Simulation summary

1. bare W(110), reaction SiH3(NiPr2) → SiH2(NiPr2)* + H* (SiH3(NiPr2) = (diisopropylamino)silane) at a full inhibitor layer of aniline (bound by aniline → C6H6N* + ½ H2; 2.7 per nm²), less one molecule per cell,, 1.48 nm² cell, gas at 10 Pa: transition-state theory on r2SCAN+rVV10 (remark: not checked against measurements; with estimated vibrations) log10 of the prefactor of the reaction from the adsorbed state in s⁻¹ (250 °C) 13.1, log10 of the rate constant of the reaction from the adsorbed state in s⁻¹ (250 °C) 11.3
2. amorphous SiO2 surface with 4.1 F atoms per nm², reaction MoOCl4 → MoOCl3* + Cl* (opening one of the surface's Si-O bonds), A = 1.45 nm², P = 10 Pa: transition-state theory on r2SCAN+rVV10 (remark: this method missed its lab check on sticking probabilities; a higher saddle may lie on the way; one patch of a glass that a learned potential made; the slab has a lower form; with estimated vibrations) log10 of the prefactor of the reaction from the adsorbed state in s⁻¹ (250 °C) 12.2, log10 of the rate constant of the reaction from the adsorbed state in s⁻¹ (250 °C) -0.2
3. bare Cu(111), reaction Ru(tmm)(CO)3 → Ru(CO)3* + tmm* (Ru(tmm)(CO)3 = tricarbonyl(trimethylenemethane)ruthenium), 0.88 nm² cell, gas at 10 Pa: transition-state theory on r2SCAN+rVV10 (remark: this method missed its lab check on sticking probabilities; a lower, reacted state exists; crowded by its periodic images; the saddle covers only part of the step; the saddle may be that of another motion; with estimated vibrations) log10 of the prefactor of the reaction from the adsorbed state in s⁻¹ (250 °C) 14.1, log10 of the rate constant of the reaction from the adsorbed state in s⁻¹ (250 °C) 12.6
4. a-HfO2 with a surface OH coverage of 6.7 per nm², reaction O-H* + Hf(NMe2)4 → O-Hf(NMe2)3* + HNMe2 (Hf(NMe2)4 = tetrakis(dimethylamido)hafnium) at a full inhibitor layer of 1,2-ethanedithiol (bound by ethanedithiol + OH* → C2H5S2* + H2O; 3.3 per nm²), A = 1.19 nm², P = 10 Pa: transition-state theory on r2SCAN+rVV10 (remark: not checked against measurements; from a constrained structure, not a true saddle; one patch of a glass that a learned potential made; with estimated vibrations) log10 of the prefactor of the reaction from the adsorbed state in s⁻¹ (250 °C) 11.3, log10 of the rate constant of the reaction from the adsorbed state in s⁻¹ (250 °C) -4.4